Compound; Space group; Functional; ρλ figure of merit along the worst transport axis [×10⁻¹⁶ Ω m²]
rhombohedral Ag7SbTe6; R3, No. 146; r²SCAN+rVV10; 47.3